* cubic TiN (Fm-3m, cubic), step along [011] on the (100) surface, unreconstructed, one layer high, from the vicinal (9 -1 1) surface with terraces 13.4 Å wide, lowest-energy edge termination in PBEsol at midway chemical potentials, whose least coordinated atom is N with 3 neighbours, with 0.5 more N atoms per period than the crystal and its terraces would have: r2SCAN+rVV10 on rescaled PBEsol geometries (remark: this method missed its lab check) ledge energy per edge period with μ at the mean of its pure-element bounds 819 meV, step energy per unit length at chemical potentials midway between the pure-element limits 273.4 meV/Å, step formation energy per period in the Ti-rich limit (μ_Ti of pure Ti) 1841 meV, step formation energy per period in the N-rich limit (μ_N of pure N) -204 meV
* gaseous Cu(CNMe), name: (methyl isocyanide)copper: binary-encounter-Bethe (BEB) theory on Hartree-Fock orbitals with an ωB97M-V threshold (remark: not checked against measurements; Hartree-Fock's electronic state may differ from DFT's) Maxwellian EII rate coefficient at kT_e = 2 eV 2.8e-15 m³/s, Maxwellian EII rate coefficient at kT_e = 3 eV 9.3e-15 m³/s, Maxwellian EII rate coefficient at kT_e = 5 eV 2.9e-14 m³/s, Maxwellian EII rate coefficient at kT_e = 10 eV 8.9e-14 m³/s